{"formula": "Sc2SeS2", "sg": "Immm", "case": "Zr substitutional on Sc, optimal growth conditions for forming the defect", "xc": "r2SCAN with HSE06 band edges", "formation energy in the +1 charge state with the Fermi level at the valence band maximum [eV]": -1.44, "formation energy in the 0 charge state with the Fermi level at the valence band maximum [eV]": 0.44, "formation energy in the -1 charge state with the Fermi level at the valence band maximum [eV]": 2.56, "formation energy in the -2 charge state with the Fermi level at the valence band maximum [eV]": 5.42}